DFT results

Formula & Symmetry & Method & Result \\
\hline
Ag₂CdGeSe₄ & Pna2₁ & r²SCAN & theoretical density 5.62 g cm⁻³; energy above the convex hull of competing phases -4 meV/atom; cohesive energy E_c 2.98 eV/atom \\
Mg₂VSbO₆ & R3 & r2SCAN+U & heat of formation -2.47 eV/atom \\
HfTi₂Sb & Cmcm & r²SCAN & volume 19.6 Å3/atom \\
CuAu-type InGaAs₂ & - & ensemble Monte Carlo (on r2SCAN's valleys corrected by HSE06) & (v_peak − v_d(2E_peak))/v_peak for electrons 28 %; peak drift velocity v_p of electrons 2.82 10⁷ cm/s; field required for 90% of maximum electron velocity 2.1 kV/cm; μ_e along the field (Monte Carlo) 19000 cm² V⁻¹ s⁻¹; electric field at peak electron drift velocity 3.0 kV/cm; average electron transit velocity for the first 50 nm traveled in a 100 kV/cm field 7.00 10⁷ cm/s \\